DFT results

In2GaP3 in P3m1, no. 156 by WC => conduction-band effective mass 0.06 m_0